## L12 Pt3Al(311) surface, 3.5-Å-thick slab
HSE06 results
remark: doubtful
density of states within about 0.2 eV of the Fermi level: 0.666 states/eV per atom

## Nb2Ru3Al(110) surface (No. 123), 8.8-Å-thick slab
r²SCAN results
surface energy: 2.2 J/m²

## Mg8Rh3Au (C2/m)
PET-MAD-S 1.6 (machine-learned potential) results
bulk modulus: 77 GPa

## Ca2PtNiN (P4/mmm), neutral Ca-on-Pt antisite, 30-atom cell
GGA-PBEsol results
density of states within about 0.4 eV of the Fermi level: 0.463 states/eV per atom

## TaTi2Fe (No. 40)
AM05 results
remark: doubtful: it includes the strain energy of another functional's geometry
energy of mixing from Ta3Fe and Ti3Fe in the Pm-3n structure: -9.583 meV/atom

## K3Ag2F7 (No. 68), neutral missing K atom (9-fold site), 24-atom host supercell, chemical potentials taken from the elemental phases
PET-MAD-S 1.6 (machine-learned potential) results
formation energy: 4.9 eV

## Mg2AgInS4 (No. 121), Bi incorporated on the Mg sublattice, 1/10 substitution
LDA results
remark: doubtful: it includes the strain energy of another functional's geometry
substitution energy: 4.2 eV

## SrAg2GaSn (Imm2), (010) surface, 9.0 Å film
BLYP results
density of states within about 0.2 eV of the Fermi level: 0.565 states/eV per atom

## Ag2HgBr4 (I-4)
r²SCAN results
hole mass (harmonic mean over directions): 0.794 m_e
shear modulus (Hill average): 3.13 GPa
Young's modulus (Hill average): 8.73 GPa
elastic constant C11: 16.98 GPa
elastic constant C12: 14.36 GPa
elastic constant C13: 12.18 GPa

## YZr2N3 (No. 164)
r2SCAN-L results
density of states within about 0.2 eV of the Fermi level: 0.276 states/eV per atom

## RbNa2TaSe4 (No. 121)
GGA-PBEsol results
mean electron effective mass: 0.96 electron masses

## Sr2SnSe4 (No. 40), P incorporated on the Se sublattice (4-fold site), 1/16 substitution
WC results
remark: doubtful: it includes the strain energy of another functional's geometry
substitution energy: 2.4 eV

## AgCl(100) surface (No. 136), 14.1-Å-thick slab
HSE06 results
ionization potential: 6.8 eV
lab value: AgCl (Fm-3m): ionisation energy 6 eV (photoemission threshold)

## orthorhombic MgGeN2 (Pna21), Ti substituting for Ge, 1 in 8
HSE06 results
lattice constant a: 5.527 Å
lattice constant b: 6.605 Å
lattice constant c: 5.167 Å
mean distance from the doped site to its 4 nearest neighbours: 1.904 Å
change in volume per atom: 0.786 %

## BaAu3Si (I4mm), (100) surface, 9.3 Å film
TM results
density of states within about 0.2 eV of the Fermi level: 0.533 states/eV per atom

## zinc-blende GaP (F-43m)
HSE06+SOC results
calculated widest gap near the Fermi level: 2.350 eV
calculated gap between filled and empty levels: 2.350 eV
lab value: band gap 2.27 eV (zincblende, 300 K)